First-principles data

reactant complex of the gas-phase ligand exchange Sc(Me-amd)Cp2 + BH3 → ScHCp2 + BH2N(C(CH3)(NCH3))(CH3), singlet; Me-amd: N,N'-dimethylacetamidinate | ωB97X-D3(BJ) | distance between the Sc and N atoms whose bond is broken in the reaction 2.22 Å | Mayer bond order of the reaction's scissile Sc–N bond 0.91 | distance between the B and H atoms whose bond is broken in the reaction 1.21 Å | Mayer bond order of the reaction's scissile B–H bond 0.96 | Sc-H internuclear distance for the bond formed in going from reactants to products 3.45 Å | Mayer bond index of the Sc-H bond that the reaction creates 0.00
the second transition state in the aqueous cleavage of the Sc-N bond of ScF2(H2O)-NHSc(OH)2(H2O) (a cluster model of ScN) by HF with H3O⁺, 3 further explicit waters, etchant at 1 mol/L, its parts already together, a path on which the metal first binds the new group; at this point: Sc-N breaks and H transfer | B3LYP-D4/C-PCM | d(Sc–N) for the bond to the leaving group 2.948 Å | absolute value of the imaginary frequency 135 1/cm
gas-phase protolysis ScCp2Cl + N2H4 → Sc(NH2NH)Cp2 + HCl | ωB97X-D3(BJ) | r(Sc–N) for the bond formed in the first product 2.07 Å | Sc–N Mayer bond order in the first product (new bond) 1.40 | net atomic charge of Sc in the first product by Hirshfeld partitioning 0.41 e | length of the new hydrogen–chlorine bond in the second reaction product 1.28 Å | Mayer bond order of the new H-Cl bond in the second product 0.99
solute Sc(OH)F(H$_2$O)-NHSc(OH)$_2$(H$_2$O) in liquid H2O, starting structure, before any attack on the bond at the dash | B3LYP-D4/C-PCM | d(Sc–N) for the bond to the leaving group 2.169 Å